DFT results

the relaxation of a second structure type (r²SCAN) gives strontium iodide (SrI2) (space group P42/mnm, #136) a calculated functional's gap in the fluorite form of 3.60 eV.